[RPBE] Al-site Si at the [1-10] symmetric tilt Σ3 (111) grain boundary in CsCl-type RuAl, one segregated atom for every 0.62 nm² of boundary (remark: not checked against measurements): ΔE_seg for the lowest-energy segregation site, bulk RuAl substitutional reference (negative = attractive) = 0.05 eV